First-principles data

Crystal  System  Theory  Remark  Result
non-crystalline SiO2 carrying 4.1 OH per nm² of surface  C atom (in a molecule with no bond to the surface; bonded to 2 H, C and Ru; one of 2 alike) of intact adsorbed (2,4-dimethylpentadienyl)(ethylcyclopentadienyl)ruthenium, surface coverage 0.69 nm⁻²  r2SCAN ΔSCF on r2SCAN+rVV10 geometries  not checked against measurements; one small patch, and a learned potential made the glass; the surface is metastable, as it has a lower form  core-level C 1s binding-energy shift (relative to C bonded to 2 H, C and Ru in gaseous Ru(EtCp)(dmpd)) 0.20 eV; initial-state part of the C 1s shift (relative to C bonded to 2 H, C and Ru in gaseous Ru(EtCp)(dmpd)) 0.79 eV; final-state (screening) part of the C 1s shift (relative to C bonded to 2 H, C and Ru in gaseous Ru(EtCp)(dmpd)) -0.59 eV
bare Ru(0001)  C atom (bonded to H and 2 C, and to Ru of the surface; one of 4 alike) of intact adsorbed benzotriazole, coverage 0.99 per nm²  PBEsol ΔSCF on r2SCAN+rVV10 geometries  not checked against measurements  core-level C 1s binding-energy shift (relative to C bonded to H and 2 C in gaseous benzotriazole, 1.38 and 1.39 Å from its heavy neighbours, after adding the adsorbate-free surface's work function) -1.28 eV
fluorinated monoclinic HfO2(-111), with 18.3 F per nm²  C atom (bonded to H, O and 2 C) of intact adsorbed iPrOH, coverage 0.76 per nm²  HSE06 ΔSCF on r2SCAN+rVV10 geometries  not checked against measurements; the surface is metastable, as it has a lower form; a bond of the surface opens  core-level C 1s binding-energy shift (relative to C bonded to H, O and 2 C in gaseous iPrOH) 0.67 eV
surface-hydroxylated (0001) α-Al2O3 (areal density of bridging OH = 15.3 nm⁻²)  C atom (in C8H24N4Ta; bonded to 3 H and N; one of 8 alike) of the adsorbed product of the step O-H* + Ta(NMe2)5 → O-Ta(NMe2)4* + HNMe2, surface coverage 0.73 nm⁻²  HSE06 ΔSCF on r2SCAN+rVV10 geometries  not checked against measurements; the product may have lower forms  core-level C 1s binding-energy shift (relative to C bonded to 3 H and N in gaseous Ta(NMe2)5) -1.20 eV